Compound & System & Functional & Remark & Result \\
\hline
breaking of the germanium-germanium bond in Ge(GeH$_3$)$_2$(OH)-GeH$_3$ (a molecular model of germanium) by the NH$_2$O⁻ ion in water & 3 further explicit waters, etchant at 1 mol/L, an alternative to the lowest path found, associative path & r2SCAN-D4/SMD//B3LYP-D4 & this method missed its lab check; ωB97M-V's barriers for Ge and SiGe are far above those from measured etch rates & Gibbs energy barrier at 25 °C (largest rise from the reactants or any minimum reached first) 73.2 kJ/mol \\
the aqueous cleavage of the Hf-O bond of Hf(OH)3-OHf(OH)3 (a cluster model of HfO2) by oxalic acid & 3 further explicit waters, etchant at 1 mol/L, a path on which the metal first binds the new group & LC-ωPBE-D3(BJ)/SMD//B3LYP-D4 & this method missed its lab check; the metal has fewer neighbors than in many solids, so may react far more easily than its film; the metal may hold too few waters; ωB97M-V's barriers on metals are below measured ones; forms with a further bridge, which can be much lower, were left out & Gibbs energy barrier at 25 °C (largest rise from the reactants or any minimum reached first, even off the path) 54.0 kJ/mol; log10 of the Eyring rate per bond in s⁻¹ (25 °C, 1 mol/L of etchant) 3.3 \\
wet-etch step in which aqueous OH⁻ breaks the Si-Ge bond of the SiGe cluster model Si(GeH$_3$)(SiH$_3$)(OH)-GeH$_3$ & 3 further explicit waters, etchant at 1 mol/L, associative path & LC-ωPBE-D3(BJ)/SMD//B3LYP-D4 & this method missed its lab check; ωB97M-V's barriers for Ge and SiGe are far above those from measured etch rates & Gibbs energy barrier at 25 °C (largest rise from the reactants or any minimum reached first) 63.3 kJ/mol; log10 of the Eyring rate per bond in s⁻¹ (25 °C, 1 mol/L of etchant) 1.7 \\
the aqueous cleavage of the Si-N bond of Si(NH2)3-N(SiH3)2 (a cluster model of silicon nitride) by H2O2 (keeping its O-O bond) & 3 further explicit waters, etchant at 1 mol/L, associative path & PBE0-D3(BJ)/SMD//B3LYP-D4 & this method missed its lab check; probably overstates the barrier, as another protonated group would leave first; rough, as its top isn't a saddle; ωB97M-V's Si-N barriers are far below those from measured etch rates & Gibbs energy barrier at 25 °C (largest rise from the reactants or any minimum reached first, even off the path) 75.3 kJ/mol; log10 of the Eyring rate per bond in s⁻¹ (25 °C, 1 mol/L of etchant) -0.4 \\
the aqueous cleavage of the Si-C bond of Si(OH)3-CH3 (a cluster model of a low-k organosilicate) by HF & 6 further explicit waters, etchant at 1 mol/L, an alternative to the lowest path found, associative path & LC-ωPBE-D3(BJ)/SMD//B3LYP-D4 & this method missed its lab check & Gibbs energy barrier at 25 °C (largest rise from the reactants or any minimum reached first) 173.9 kJ/mol \\
oxidation of the Ge-Ge bond in the SiGe cluster model Ge(GeH$_3$)(SiH$_3$)(OH)-GeH$_3$ by aqueous H$_2$O$_2$ & 3 further explicit waters, etchant at 1 mol/L, one-step oxidation & r2SCAN-D4/SMD//B3LYP-D4 & this method missed its lab check; another saddle is lower in this method; a lower path may exist; ωB97M-V's barriers for Ge and SiGe are far above those from measured etch rates & Gibbs energy barrier at 25 °C (largest rise from the reactants or any minimum reached first) 108.9 kJ/mol; log10 of the Eyring rate per bond in s⁻¹ (25 °C, 1 mol/L of etchant) -6.3 \\
splitting of Si(OH)F$_2$-OH at its Si-O bond by H$_2$F$_3$⁻ dissolved in water & 3 further explicit waters, etchant at 1 mol/L, an alternative to the lowest path found, associative path & PBE0-D3(BJ)/SMD//B3LYP-D4 & this method missed its lab check & Gibbs energy barrier at 25 °C (largest rise from the reactants or any minimum reached first) 40.5 kJ/mol \\
the aqueous oxidation of the Si-Si bond of SiF3-SiF3 (a cluster model of silicon) by H2O2 & 3 further explicit waters, etchant at 1 mol/L, multistep oxidation & PBE0-D3(BJ)/SMD//B3LYP-D4 & this method missed its lab check & Gibbs energy barrier at 25 °C (largest rise from the reactants or any minimum reached first) 27.3 kJ/mol; log10 of the Eyring rate per bond in s⁻¹ (25 °C, 1 mol/L of etchant) 8.0 \\